At the AM05 level, a neutral nitrogen monovacancy (VN) (site 2 of 3) in orthorhombic ordered Zr0.125Ti0.875N (Cmmm, orthorhombic) (calculated in a cell of 32 atoms) shows a DOS within ~0.4 eV of EF of 0.419 states/eV per atom. At the LDA level, monoclinic HfZrTaTeSe5 (Cm, monoclinic) shows a computed bandgap of 0.00 eV. According to HSE06, tetragonal BaInP (P4/nmm, tetragonal) (remark: doubtful: it includes the strain energy of another functional's geometry) has a ΔHf of -0.77 eV/atom. At the r2SCAN level, an oxygen-for-carbon substitution (OC) in MAX-phase Nb2GaC (substitution level 1/8) shows a substitution energy E_sub of -1.15 eV. At the SG4 level, the (11-20) surface of RaGaAs (P3m1) (13.1 Å film) shows an electron affinity (EA) of 2.68 eV. At the MACE-MPA-0 (machine-learned potential) level, an arsenic-for-sulfur substitution (AsS) in tetragonal AgCu2GaS4 (I-42m, tetragonal) (substitution level 1/16) shows a substitution energy E_sub of 1.08 eV. At the r2SCAN level, a germanium-for-phosphorus substitution (GeP) in trigonal Al4N3P (P3m1, trigonal) (substitution level 1/4) shows a substitution energy E_sub of 1.81 eV. At the PBEsol level, tetragonal Ba2HfO4(001) surface (I4/mmm, tetragonal) (13.3 Å thick) shows a surface energy of 0.56 J m⁻².